HfZrO₄ (hafnium zirconate) in Pc, monoclinic, (Hᵢ + Hᵢ) complex, polar orthorhombic phase, Hf and Zr in alternate (001) planes, charge -1, spin 1/2, about C1 symmetry, nucleus: Zr with 1 H at 2.10 Å and 7 O at 2.10 to 2.37 Å, with the most spin by r2SCAN on HSE06 geometries (remark: hardly checked against measurements for such a metal; this charge is never the stable one; much of the isotropic part may be the PAW potential's error; the isotropic part is numerically unsure by about 3 MHz; the orbital term is left out, and may be large; the isotropic part lacks core polarization; in a test radical the isotropic part was over 25% off the all-electron value) → isotropic component of the ⁹¹Zr hyperfine tensor 23.8 MHz
monoclinic zirconium oxide, (v_O + Cl_O) complex, charge -2, spin 1/2, on the O site with 4 Zr at a mean 2.21 Å and the O site with 3 Zr at a mean 2.09 Å, about C1 symmetry, nucleus: Zr with 6 O at 2.08 to 2.28 Å, 3.28 Å from the atom with the most spin by hybrid DFT (HSE06) (remark: hardly checked against measurements for such a metal; much of the isotropic part may be the PAW potential's error; the isotropic part is numerically unsure by about 3 MHz; the orbital term is left out, and may be large; the isotropic part lacks core polarization) → isotropic component of the ⁹¹Zr hyperfine tensor -2.06 MHz